Computed values

mBEEF predicts that neutral Ti on the Ru site (Ti_Ru) (site 2 of 2) in Ru3TiO8 (P2/m, no. 10) (48-atom cell) has an average DOS within approximately ±0.4 eV of the Fermi level of 0.573 states/eV per atom.

AM05 gives Ru5CuAl6 (Immm) an average DOS within approximately ±0.4 eV of the Fermi level of 0.560 states/eV per atom.